Calculated properties

r2SCAN+SOC gives WRu4NiAl2 (No. 166) (under biaxial strain of +2.4% in the (10-10) plane) an electronic DOS in a window of about ±0.2 eV centered on the Fermi energy of 0.679 states/eV per atom.

LDA gives TiMn (No. 129) an electronic DOS in a window of about ±0.2 eV centered on the Fermi energy of 1.300 states/eV per atom and a mean Fermi velocity ⟨v_F⟩ of 2.312 10⁵ m/s.

vdW-DF2 gives ZrNi2Cd3 (No. 191) an electronic DOS in a window of about ±0.2 eV centered on the Fermi energy of 0.857 states/eV per atom.

M06-SX gives TaRu3 (No. 139) an electronic DOS in a window of about ±0.2 eV centered on the Fermi energy of 0.655 states/eV per atom and a mean Fermi velocity ⟨v_F⟩ of 6.760 10⁵ m/s.

LDA predicts that AgAuSn8 (No. 21) has an electronic DOS in a window of about ±0.2 eV centered on the Fermi energy of 0.466 states/eV per atom.

MS1 gives Y8ON (No. 5) an electronic DOS in a window of about ±0.2 eV centered on the Fermi energy of 1.322 states/eV per atom.

LAK predicts that CoNiSi2 (No. 4) has an electronic DOS in a window of about ±0.2 eV centered on the Fermi energy of 0.390 states/eV per atom.

PBEsol gives Fe2Si (No. 164) (under biaxial strain of -1% in the (0001) plane) an electronic DOS in a window of about ±0.2 eV centered on the Fermi energy of 0.582 states/eV per atom, a spin polarization P close to the Fermi level of 53.87 %, a largest single-site spin moment (m_max) of 2.505 μ_B, a magnetocrystalline anisotropy energy (positive for an easy axis) of -0.034 meV atom⁻¹, an E_MCA/V (easy axis positive) of -0.531 MJ/m³ and an atomic orbital magnetic moment (most magnetic element) of 0.015 μ_B.

r2SCAN predicts that Zr3Pd4In2 (No. 164) (under 9 GPa pressure) has an electronic DOS in a window of about ±0.2 eV centered on the Fermi energy of 0.474 states/eV per atom.

r2SCAN+SOC predicts that Fe2Au6Li (No. 12) has an electronic DOS in a window of about ±0.2 eV centered on the Fermi energy of 0.528 states/eV per atom, a largest single-site spin moment (m_max) of 3.284 μ_B and a maximum absolute site-resolved orbital moment m_orb of 0.026 μ_B.

TM gives NbCrP (No. 189) an electronic DOS in a window of about ±0.2 eV centered on the Fermi energy of 0.749 states/eV per atom and a largest single-site spin moment (m_max) of 0.000 μ_B.

BLYP predicts that SiC (No. 115) (under biaxial strain of -0.5% in the (001) plane) has an electronic DOS in a window of about ±0.2 eV centered on the Fermi energy of 0.259 states/eV per atom.